Ti(NH)I4* + H* -> Ti(NH)I3* + HI* on N/Ti-terminated TiN (100)
functional: rev-vdW-DF2
remark: the barrier may be too low, as DFT didn't follow the whole path
titanium-iodine distance in the activated complex (bond being broken): 3.18 Å
length of the forming I-H bond in the transition state: 1.72 Å
ν_imag of the transition state (magnitude, slab frozen): 209 cm-1
net QTAIM charge on the adsorbate in the transition state: -0.86 e
ZPE difference between transition state and initial state: -0.03 eV

step in which adsorbed Al(C2H5)2 and adsorbed TiI4 react to give adsorbed Al(C2H5)2I and adsorbed TiI3 on Al-terminated Al3Ti(110)
functional: rev-vdW-DF2
remark: the saddle is only one stage's, and another may be higher; DFT didn't follow the whole path
titanium-iodine distance in the activated complex (bond being broken): 3.96 Å
length of the forming Al-I bond in the transition state: 2.94 Å
ν_imag of the transition state (magnitude, slab frozen): 14 cm-1
net QTAIM charge on the adsorbate in the transition state: -1.39 e
ZPE difference between transition state and initial state: -0.01 eV